CdZn<sub>4</sub>Se<sub>3</sub>Te<sub>2</sub> (Imm2); DFT (r2SCAN); lattice parameter along the a axis 4.185 angstrom; lattice constant b 4.206 angstrom; c lattice constant 29.73 angstrom; volumetric mass density 5.496 g/cm^3; mean nearest-neighbour distance 2.531 angstrom
CaAg2La (Fm-3m), on the lattice of CaMg2La; hybrid DFT (HSE06); theoretical energy band gap 0.00 eV